crystal  symmetry  theory  remark  result
Cs₂MoI₃Br₃  P-3m1, #164  HSE06  -  largest spin moment on one atom 1.798 μB
C9H6AuClN3PS3  P-1  rVV10  doubtful  mean electron mass 4.63 m_e
Cr₃Rh₁₃  Amm2, #38  r2SCAN  doubtful  calculated band gap 0.00 eV
Y₂RuZnC  P4/mmm, #123  PET-OMat-S (machine-learned potential)  -  elastic constant C44 38.91 GPa; Poisson's ratio (Hill average) 0.272; longitudinal speed of sound in a polycrystal 5.417 km/s; transverse speed of sound in a polycrystal 3.034 km/s; elastic Debye temperature 376.0 K